{"compound": "a-InGaZnO4 (cooling rate 270 K/ps)", "system": "O atom (bonded to 2 Ga and 1 Zn at 1.79 to 2.01 Å), sample 2, generated by quenching, no defect introduced", "method": "r2SCAN meta-GGA", "remark": "such values missed their lab check; a learned potential made the glass; the sign means little, as η is near 1", "C_Q(¹⁷O) [MHz]": 5.03, "asymmetry parameter η of the electric field gradient tensor": 0.97}